DFT results

F on O's site next to a vacancy of Ga in β-Ga2O3 (C2/m) (on the Ga site with 4 O neighbours at a mean 1.84 Å and the O site with 3 Ga neighbours at a mean 1.91 Å, net spin 2 μB at charge 0 and 1 μB at charge -1) was studied in HISS, where its ΔQ (0/-1) equals 2.82 amu^½ Å and its ΔR_max between charge states 0 and -1 equals 0.23 angstrom.
Within DFT-HSE06, a N interstitial (Nᵢ) in baddeleyite (ZrO₂) (net magnetization 0 μB (q = -1), 1 μB (q = -2)) (remark: one charge is never the lowest (negative U)) is found to have a ΔQ (-1/-2) of 7.21 amu^½ Å and a ΔR_max between charge states -1 and -2 of 1.21 angstrom.
Ni on Sn's site in rutile SnO2 (P42/mnm) (net spin 1 μB at charge +1 and 0 μB at charge 0) was studied in DFT-HSE06, where its ΔQ (+1/0) equals 2.75 amu^½ Å and its ΔR_max between charge states +1 and 0 equals 0.14 angstrom.
A C substitutional on O (C_{O}) in wurtzite ZnO (net magnetization 3 μB (q = +1), 2 μB (q = 0)) was studied in DFT-r2SCAN (remark: one charge is never the lowest (negative U)), where its ΔQ (+1/0) equals 2.78 amu^½ Å and its ΔR_max between charge states +1 and 0 equals 0.14 angstrom.
A pair made of a C substitutional on O and a Cu interstitial (C_{O}–Cuᵢ) in α-quartz SiO₂ (net magnetization 2 μB (q = +1), 1 μB (q = 0)) was studied in DD-r²SCAN (remark: the spin is unsure), where its ΔQ (+1/0) equals 9.48 amu^½ Å and its ΔR_max between charge states +1 and 0 equals 1.11 angstrom.
S on As's site next to interstitial H in zinc-blende GaAs (F-43m) (net spin 0 μB at charge +2 and 1 μB at charge +1, in a metastable form at charge +2) was studied in HISS (remark: one charge is never the lowest (negative U); the pair isn't bound at some charges), where its ΔQ (+2/+1) equals 3.52 amu^½ Å and its ΔR_max between charge states +2 and +1 equals 0.35 angstrom.
A N substitutional on O (N_{O}) in bixbyite In₂O₃ (net magnetization 2 μB (q = +3), 1 μB (q = +2)) was studied in DFT-r2SCAN, where its ΔQ (+3/+2) equals 3.52 amu^½ Å and its ΔR_max between charge states +3 and +2 equals 0.20 angstrom.
A Fe substitutional on Ti (Fe_{Ti}) in rutile TiO₂ (net magnetization 4 μB (q = 0), 5 μB (q = -1)) was studied in DD-r²SCAN (remark: depends on the cell's size), where its ΔQ (0/-1) equals 2.37 amu^½ Å and its ΔR_max between charge states 0 and -1 equals 0.14 angstrom.
Within HISS, Pd on Al's site in wurtzite AlN (P63mc) (net spin 1 μB at charge -2 and 0 μB at charge -3) is found to have a ΔQ (-2/-3) of 4.15 amu^½ Å and a ΔR_max between charge states -2 and -3 of 0.35 angstrom.
Within DD-r²SCAN, a pair made of a S substitutional on O and the O vacancy (S_{O}–V_{O}) in monoclinic HfO₂ (P2₁/c) (3-fold Hf-coordinated O site (mean distance 2.08 Å) and 3-fold Hf-coordinated O site (mean distance 2.08 Å), total magnetic moment 0 μB for q = 0 and 1 μB for q = -1, metastable configuration for q = 0) (remark: one charge is never the lowest (negative U)) is found to have a ΔQ (0/-1) of 2.98 amu^½ Å and a ΔR_max between charge states 0 and -1 of 0.17 angstrom.
Within DFT-r2SCAN, a C substitutional on La (C_{La}) in hexagonal La₂O₃ (P-3m1) (net magnetization 2 μB (q = -3), 1 μB (q = -4)) (remark: the same atoms are lower as another defect) is found to have a ΔQ (-3/-4) of 3.13 amu^½ Å and a ΔR_max between charge states -3 and -4 of 0.19 angstrom.
Within DD-r²SCAN, Fe on Ga's site next to interstitial F in wurtzite GaN (P63mc) (net spin 3 μB at charge +1 and 4 μB at charge 0, in a metastable form at charge 0) (remark: the same atoms are lower as another defect; may be a broken-symmetry spin state; the pair isn't bound at some charges) is found to have a ΔQ (+1/0) of 2.27 amu^½ Å and a ΔR_max between charge states +1 and 0 of 0.31 angstrom.
Within DD-r²SCAN, In on Si's site next to Pt on Si's site in diamond cubic Si (Fd-3m) (net spin 0 μB at charge +1 and 1 μB at charge 0) is found to have a ΔQ (+1/0) of 2.85 amu^½ Å and a ΔR_max between charge states +1 and 0 of 0.15 angstrom.
Within DFT-r2SCAN, substitutional Nb (Nb_{C}) in cubic C (Fd-3m) (net magnetization 0 μB (q = +1), 1 μB (q = 0)) is found to have a ΔQ (+1/0) of 5.15 amu^½ Å and a ΔR_max between charge states +1 and 0 of 0.50 angstrom.
Within DFT-r2SCAN, Rh on Ti's site in tetragonal SrTiO3 (I4/mcm) (net spin 1 μB at charge 0 and 0 μB at charge -1) (remark: depends on the cell's size; may include a distortion of the host itself) is found to have a ΔQ (0/-1) of 1.48 amu^½ Å and a ΔR_max between charge states 0 and -1 of 0.06 angstrom.
Within DFT-r2SCAN, a Fe substitutional on Hf (Fe_{Hf}) in ordered Hf₀.₅Zr₀.₅O₂ (Pc) (net magnetization 5 μB (q = +1), 6 μB (q = 0)) (remark: the same atoms are lower as another defect; the spin is unsure) is found to have a ΔQ (+1/0) of 2.76 amu^½ Å and a ΔR_max between charge states +1 and 0 of 0.22 angstrom.
A Ta interstitial (Taᵢ) in alpha-Al₂O₃ (net magnetization 2 μB (q = +1), 1 μB (q = 0)) was studied in DD-r²SCAN, where its ΔQ (+1/0) equals 4.82 amu^½ Å and its ΔR_max between charge states +1 and 0 equals 0.56 angstrom.
A pair made of a Cl substitutional on C and a vanadium substitutional on Si in 4H-SiC (on the quasi-cubic site of C and the quasi-cubic site of Si, net spin 1 μB at charge +3 and 2 μB at charge +2) was studied in DFT-HSE06, where its ΔQ (+3/+2) equals 1.36 amu^½ Å and its ΔR_max between charge states +3 and +2 equals 0.17 angstrom.
An Al substitutional on Sc (Al_{Sc}) in cubic Sc₂O₃ (scandium site having 6 oxygen neighbours, mean distance 2.12 Å, excess of spin-up over spin-down worth 0 μB at charge 0 and 1 μB at charge -1) was studied in HISS, where its ΔQ (0/-1) equals 2.11 amu^½ Å and its ΔR_max between charge states 0 and -1 equals 0.15 angstrom.
Within HISS, a H interstitial (Hᵢ) in zinc-blende ZnTe (net magnetization 0 μB (q = +1), 1 μB (q = 0)) (remark: one charge is never the lowest (negative U)) is found to have a ΔQ (+1/0) of 4.21 amu^½ Å and a ΔR_max between charge states +1 and 0 of 0.34 angstrom.
an interface-adjacent H interstitial at the coherent In₀.₅Ga₀.₅P/GaAs(001) heterointerface (site 4.2 Å into the GaAs layer from interface 1, +1 charge state bonded to 1 As + 1 Ga, -1 charge state bonded to 1 Ga) was studied in DFT-HSE06 (remark: one site in one model; its depth differs with its charge; this method missed its lab check; includes rebonding), where its ΔQ (+1/-1) equals 10.3 amu^½ Å.
A pair made of a C substitutional on Si and a Ge substitutional on Si (C_{Si}–Ge_{Si}) in β-Si₃N₄ (net magnetization 0 μB (q = -2), 1 μB (q = -3), metastable geometry for q = -2) was studied in HISS (remark: one charge is never the lowest (negative U)), where its ΔQ (-2/-3) equals 5.56 amu^½ Å and its ΔR_max between charge states -2 and -3 equals 0.90 angstrom.
Within DD-r²SCAN, Ga on the P site (Ga_{P}) in zinc-blende GaP (F-43m) (net magnetization 2 μB (q = 0), 1 μB (q = -1)) (remark: the spin is unsure) is found to have a ΔQ (0/-1) of 2.17 amu^½ Å and a ΔR_max between charge states 0 and -1 of 0.12 angstrom.
interstitial H near the interface of GeO2 on Ge(110) (5.6 Å into the amorphous GeO2 from interface 2, bonded to 1 O at charge +1, bonded to 1 O at charge -1) was studied in DFT-HSE06 (remark: one site in one model; its rebonding leaves an atom further out short of a bond; the H stays a proton, with its electrons on the stack's own atoms; this method missed its lab check; includes rebonding), where its ΔQ (+1/-1) equals 13.0 amu^½ Å.